Task: estimate the PBE0-D3(BJ) result for gaseous LaI2.
Answer: electric dipole moment 5.31 D, ε_HOMO -4.50 eV, calculated ε_LUMO − ε_HOMO 2.18 eV, zero-point correction 2.3 kJ/mol, standard-state entropy at 298 K 353 J/(mol K) and harmonic IR peak position of the most intense band 188 cm^-1

Q: What does scalar-relativistic r²SCAN give for an isolated neutral Ca–Hf atom pair (for the lowest state found, signed by the polarity of the hafnium end)?
A: The dipole moment at R = 0.3 Å is -0.32 D, the dipole moment at R = 0.35 Å is -0.90 D, the dipole moment at R = 0.4 Å is -1.10 D, the dipole moment at R = 0.45 Å is -1.23 D, the dipole moment at R = 0.5 Å is -1.45 D and the dipole moment at R = 0.6 Å is -1.44 D.

Q: What does ωB97M-V without VV10//ωB97X-D3(BJ) give for gaseous B(SH) (name: (sulfanyl)boron)?
A: The μ is 2.05 D.

Task: estimate the ωB97X-D3(BJ) result for gaseous RuCpF(CO)2.
Answer: dipole moment μ 5.24 D

Task: estimate the ωB97M-V without VV10//ωB97X-D3(BJ) result for gaseous TiF4(PH3) (name: tetrafluoro(phosphine)titanium).
Answer: μ 4.00 D

Q: What does scalar-relativistic r²SCAN give for an isolated neutral Si–Os atom pair (for the lowest state found, signed by the polarity of the osmium end)?
A: The dipole moment at R = 0.6 Å is 0.75 D, the dipole moment at R = 0.7 Å is 0.61 D, the dipole moment at R = 0.8 Å is 0.89 D, the dipole moment at R = 0.9 Å is 1.03 D, the dipole moment at R = 1 Å is 2.03 D and the dipole moment at R = 1.1 Å is 2.53 D.

Q: What does ωB97X-D3(BJ) give for gaseous Al(N(CH3)2)2(SiH3)?
A: The dipole moment μ is 1.63 D.

Task: estimate the PBE0-D3(BJ) result for gaseous Ta(NtBu)(OH)3.
Answer: electric dipole moment 2.48 D, ε_HOMO -7.17 eV, calculated ε_LUMO − ε_HOMO 6.60 eV, zero-point correction 436.6 kJ/mol, standard-state entropy at 298 K 465 J/(mol K) and harmonic IR peak position of the most intense band 3960 cm^-1

Task: estimate the ωB97X-D3(BJ) result for gaseous IrCl2I.
Answer: dipole moment μ 0.01 D

Task: estimate the scalar-relativistic r²SCAN result for an isolated neutral Sn–La atom pair (for the lowest state found, signed by the polarity of the lanthanum end).
Answer: dipole moment at R = 0.35 Å 1.83 D, dipole moment at R = 0.4 Å 1.36 D, dipole moment at R = 0.45 Å 1.10 D, dipole moment at R = 0.5 Å -0.13 D, dipole moment at R = 0.6 Å 2.03 D and dipole moment at R = 0.7 Å 0.32 D

Q: What does scalar-relativistic r²SCAN give for an isolated neutral Si–Rh atom pair (for the lowest state found, signed by the polarity of the rhodium end)?
A: The dipole moment at R = 1.1 Å is -2.45 D, the dipole moment at R = 1.2 Å is -2.03 D, the dipole moment at R = 1.3 Å is -1.43 D, the dipole moment at R = 1.4 Å is -0.88 D, the dipole moment at R = 1.5 Å is -0.42 D and the dipole moment at R = 1.6 Å is -0.06 D.

Task: estimate the ωB97M-V without VV10//ωB97X-D3(BJ) result for gaseous MeCp (name: methylcyclopentadienyl radical).
Answer: μ 0.70 D

Task: estimate the PBE0-D3(BJ) result for gaseous Ir(allyl)(CO)2.
Answer: electric dipole moment 2.84 D, ε_HOMO -6.72 eV, calculated ε_LUMO − ε_HOMO 4.78 eV, zero-point correction 231.5 kJ/mol, standard-state entropy at 298 K 391 J/(mol K) and harmonic IR peak position of the most intense band 2096 cm^-1

Task: estimate the scalar-relativistic r²SCAN result for an isolated neutral V–Te atom pair (for the lowest state found, signed by the polarity of the tellurium end).
Answer: dipole moment at R = 1.3 Å -0.41 D, dipole moment at R = 1.4 Å -0.48 D, dipole moment at R = 1.5 Å -1.30 D, dipole moment at R = 1.6 Å -2.31 D, dipole moment at R = 1.8 Å -3.46 D and dipole moment at R = 2 Å -4.21 D

Q: What does rev-vdW-DF2 give for gaseous Ru(cod)(C7H7F) (C7H7F has SMILES Cc1ccc(F)cc1) (from the crystal with space group P21/c, 4 formula units per primitive cell, an ordered model of a disordered crystal)?
A: The dipole moment μ is 2.65 D and the average length of the Ru–C bonds is 2.206 Å.

Q: What does PBE0-D3(BJ) give for gaseous SnCl3Br?
A: The electric dipole moment is 0.56 D, the ε_HOMO is -9.29 eV, the calculated ε_LUMO − ε_HOMO is 6.03 eV, the zero-point correction is 11.7 kJ/mol, the standard-state entropy at 298 K is 385 J/(mol K) and the harmonic IR peak position of the most intense band is 399 cm^-1.